According to binary-encounter-Bethe (BEB) theory on G0W0 levels//ωB97X-D3(BJ), gaseous BMeI2 (name: diiodo(methyl)borane) (remark: this method missed its lab check) has a peak total electron-impact ionization cross section of 16.1 Å².